## the aqueous cleavage of the Si-B bond of Si(OH)3-BH3⁻ (a cluster model of boron-doped silicon) by F⁻, 3 further explicit waters, etchant at 1 mol/L, dissociative path
ωB97M-V/SMD//B3LYP-D4 results
remark: this method missed its lab check; continuum solvation is poor at so high a charge
Gibbs energy of the product complex relative to the separated reactants (25 °C): -69.7 kJ/mol

## tetragonal MoSi$_2$ (I4/mmm), phosphorus trapped by the molybdenum vacancy
r2SCAN+rVV10 on rescaled r2SCAN geometries results
remark: not checked against measurements
log10 of the vacancies per host atom needed to trap half of the P (100 °C): -54.0
log10 of the vacancies per host atom needed to trap half of the P (400 °C): -30.3
log10 of the vacancies per host atom needed to trap half of the P (800 °C): -19.3

## amorphous InGaZnO$_4$ surface with OH at an areal density of 6.9 nm⁻², N atom (in C6H18N3Ta; bonded to 2 C and Ta; N-C 1.45 Å, N-Ta 1.99 Å; one of 2 alike) of the adsorbed product of the step O-H* + O-Ta(NMe2)4* → (O)2Ta(NMe2)3* + HNMe2 (earlier: Ta(NMe2)5 binds at O-H and loses NMe2 as HNMe2), at a coverage of 0.86/nm²
r2SCAN on r2SCAN+rVV10 geometries results
remark: one small patch, and a learned potential made the glass; the surface is metastable, as it has a lower form; the product may have lower forms
Bader charge of N (ground state): -1.28 e
Bader charge of N (with the core hole, counting its charge): -1.20 e
adsorbate's gain of Bader electrons with the core hole (which overstates the charge transfer): 0.20
range of the initial-state N 1s shifts over the like atoms (highest less lowest): 0.05 eV

## (101) surface of α-cristobalite SiO$_2$ with 4.9 Q³ silanols per nm², reaction Ta-O-H* + TiCl4 → Ta-O-TiCl3* + HCl (next cycle's ligand exchange; following O-H* + TaCl5 → O-TaCl4* + HCl and then O-TaCl4* + H2O → O-TaCl3(OH)* + HCl and then O-TaCl3(OH)* + H2O → O-TaCl2(OH)2* + HCl and then O-TaCl2(OH)2* + H2O → O-TaCl(OH)3* + HCl and then O-TaCl(OH)3* + H2O → O-Ta(OH)4* + HCl; the grafted Ta is bonded to one O and one OH of the surface), 1.63 nm² supercell
HSE06-D3(BJ)//r2SCAN+rVV10 results
remark: not checked against measurements
adsorption energy before reaction (negative if bound): -1.51 eV
reaction energy (from the separated reactants to the separated products): -0.83 eV
reaction energy (from the separated reactants to the adsorbed products, before desorption): -0.81 eV
desorption energy of the gaseous product: -0.02 eV

## cubic ordered Mg$_{0.125}$Zn$_{0.875}$Se (F$\bar{4}$3m), $\mathrm{Nb_{Mg}}$, alloy with an ordered atomic arrangement
r2SCAN with HSE06 band edges results
remark: less sure for a partly filled d or f shell; a charge may not be stable; an unsure finite-size correction; the host's gap may be too narrow
transition level above valence band (+3/+2): 0.23 eV
transition level below conduction band (+3/+2): 2.27 eV

## cubic GaP (F$\bar{4}$3m), P knock-on, single 13.1 eV recoil event, 4 Ga nearest neighbours, 144-atom supercell at 0 K, initial velocity ~3° from [100] and 52° from the vector to one of those neighbours, aimed to miss the Ga atom 4.2 Å ahead by 1.8 Å
PBEsol on r2SCAN geometries results
remark: not checked against measurements
potential energy over the perfect crystal's (at the trajectory's highest frame): 9.88 eV

## cubic Y$_2$O$_3$, $\mathrm{Sb_{Y}}$, charge -3, spin 1/2, on the Y site with 6 O at a mean 2.28 Å, about C2 symmetry, nucleus: O with 3 Y at 2.12 to 2.19 Å, 3.32 Å from the atom with the most spin, mean of 2 alike
PBEsol on HSE06 geometries results
remark: this charge is never the stable one; the sign means little, as η is near 1
quadrupole coupling eQVzz/h of ¹⁷O: 1.10 MHz

## H_i point defect near the interface of a-ZrO$_2$ on a-Al$_2$O$_3$, host a-Al$_2$O$_3$, depth from interface 2: 4.7 Å, bonded neighbors: 1 O at q = +1, 2 Al at q = -1, Fermi level: VBM of a-ZrO$_2$, reservoir: H$_2$ molecules
HSE06 hybrid DFT results
remark: one site in one model; its depth differs with its charge; not checked against measurements
formation energy (charge +1): -3.07 eV